Computed values

crystal & space group & system & theory & result \\
\hline
Ba3SiO5 & I4/mcm & - & r2SCAN & largest eigenvalue of κ_lat (r2SCAN, phonon BTE, T = 300 K) 1.47 W/(m K) \\
Mg3MoN4 & Pmn21 & - & r2SCAN+rVV10 & largest eigenvalue of κ_lat (r2SCAN, phonon BTE, T = 300 K) 43.67 W/(m K); κ_L enhancement of the isotopically pure crystal over natural abundance at 300 K in r2SCAN with van der Waals interactions 8.0 % \\
BeGeAs2 & I-42d & - & r2SCAN & largest eigenvalue of κ_lat (r2SCAN, phonon BTE, T = 300 K) 46.46 W/(m K); relative increase in r²SCAN κ_lat at T = 300 K on removing phonon-isotope scattering 5.9 % \\
BeTe & F4̄3m, No. 216 & temperature: 300 & r2SCAN+rVV10 & largest eigenvalue of κ_lat (r2SCAN, phonon BTE, T = 300 K) 83.50 W/(m K); average lattice thermal conductivity κ_L at 300 K without isotope scattering (Boltzmann transport equation, r2SCAN) 169.25 W/(m K); proportion of heat-carrying phonon scattering due to four-phonon interactions in an r2SCAN BTE calculation at 300 K 10.6 %; Λ at κ_cum/κ_L = 0.5 (r2SCAN phonon BTE, 300 K) 176.9 nm; lattice thermal conductivity along the a axis at 300 K from the Boltzmann transport equation with r2SCAN 83.50 W/(m K); r2SCAN lattice thermal conductivity κ_L in the b direction at 300 K from the phonon Boltzmann equation 83.50 W/(m K) \\